Simulation summary

## Hf$_{3}$NiSi$_{3}$ in C2/m, Ga substituting for Si (GaSi) (next to 7 Hf, 1 Ni and 1 Si), substituted fraction x = 1/18
r2SCAN meta-GGA results
length of lattice vector a: 9.740 Å
lattice constant b: 3.812 Å
lattice parameter c: 12.80 Å
avg. dopant–NN distance (9 neighbors): 2.704 Å
relative variation of the volume per atom: 0.423 %

## Rb$_{2}$Ag$_{4}$S$_{3}$ in C2/m, As substituting for S (AsS) (site 2 of 3), substituted fraction x = 1/12
r2SCAN meta-GGA results
length of lattice vector a: 18.19 Å
lattice constant b: 4.300 Å
lattice parameter c: 12.00 Å
avg. dopant–NN distance (3 neighbors): 2.562 Å
relative variation of the volume per atom: 1.262 %

## YSc$_{5}$AlN$_{7}$ in Cm
r2SCAN meta-GGA results
length of lattice vector a: 13.92 Å
lattice constant b: 3.186 Å
lattice parameter c: 7.820 Å

## CaLaZnIn in F-43m, Cd substituting for In (CdIn), substituted fraction x = 1/8
r2SCAN meta-GGA results
length of lattice vector a: 7.641 Å
avg. dopant–NN distance (8 neighbors): 3.299 Å
relative variation of the volume per atom: -0.203 %

## ScHf$_{2}$Al$_{9}$ in P4/mmm, Ga substituting for Al (GaAl) (site 4 of 4), substituted fraction x = 1/36
r2SCAN meta-GGA results
length of lattice vector a: 4.072 Å
lattice parameter c: 12.17 Å
avg. dopant–NN distance (12 neighbors): 2.881 Å
relative variation of the volume per atom: -0.067 %

## Rh$_{7}$Ga in Fm-3m, Si substituting for Ga (SiGa), substituted fraction x = 1/4
r2SCAN meta-GGA results
length of lattice vector a: 7.587 Å
avg. dopant–NN distance (12 neighbors): 2.656 Å
relative variation of the volume per atom: -0.407 %

## Ge5Si2C in Pm, Al substituting for Ge (site 4 of 5), 10% Al
r2SCAN meta-GGA results
length of lattice vector a: 6.507 Å
lattice constant b: 3.762 Å
lattice parameter c: 6.682 Å
avg. dopant–NN distance (4 neighbors): 2.407 Å
relative variation of the volume per atom: 0.407 %

## filled skutterudite YRu$_{4}$P$_{12}$
r2SCAN meta-GGA results
length of lattice vector a: 8.045 Å
calculated density: 5.516 g/cm3
mean nearest-neighbour distance: 2.353 Å
mean nearest-neighbour (NN) distance of phosphorus for a coordination number of 4: 2.324 Å
lab value: a = 8.03 Å (filled skutterudite)

## C11b Cr$_{2}$Al
r2SCAN meta-GGA results
length of lattice vector a: 2.929 Å
lattice parameter c: 8.637 Å
lab value: a = 2.998, c = 8.63 Å (tetragonal)

## rhombohedral LaCuO$_{3}$
DFT (PBEsol) results
length of lattice vector a: 5.474 Å
lattice parameter c: 13.04 Å
lab value: a = 5.499, c = 13.217 Å (trigonal)

## Ga$_{4}$PAs$_{2}$Sb in Amm2
r2SCAN meta-GGA results
length of lattice vector a: 4.054 Å
lattice constant b: 8.118 Å
lattice parameter c: 11.47 Å

## Sc$_{12}$ZnIn$_{3}$ in P4/mmm, Pb substituting for In (PbIn) (site 2 of 2), substituted fraction x = 1/6
r2SCAN meta-GGA results
length of lattice vector a: 4.502 Å
lattice parameter c: 17.94 Å
avg. dopant–NN distance (12 neighbors): 3.216 Å
relative variation of the volume per atom: 0.230 %